compound	symmetry	system	method	remark	specific surface energy [J m-2]
HoBi (holmium bismuthide)	Fm3̄m, no. 225	(001) surface, 6.3 Å thick	PET-OMat-S (machine-learned potential)	-	0.46
In3Ga2As5	I-4m2	(100) surface, 8.5 Å film	LAK	doubtful: it includes the strain energy of another functional's geometry	0.60